Calculated properties

According to transition-state theory on optB88-vdW//r2SCAN+rVV10, the reaction O-H* + HfCp2Me2 → O-Hf(C5H5)2Me* + CH4 (HfCp2Me2 = bis(cyclopentadienyl)dimethylhafnium) at a full inhibitor layer of (dimethylamino)trimethylsilane (bound by SiMe3(NMe2) + H* → SiC3H9* + C2H7N; 2.8 per nm²), less one molecule per cell, on amorphous SiO₂ surface bearing 4.1 OH groups per nm² (1.45 nm² cell, gas at 10 Pa) (remark: not checked against measurements; one patch of a glass that a learned potential made; the slab has a lower form; with estimated vibrations) has an Arrhenius activation energy of the surface reaction starting from the adsorbed state at 250 °C of 1.03 eV, a base-10 logarithm of the unimolecular rate constant from the adsorbed state in s⁻¹ at 250 °C of 1.6, a base-10 logarithm of the reverse rate coefficient in s⁻¹ at 250 °C of -8.8, a lg(k_des/s⁻¹) for gaseous product desorption, T = 250 °C of 12.5 and a log10 of the fraction of impinging molecules that react at 250 °C of -7.3.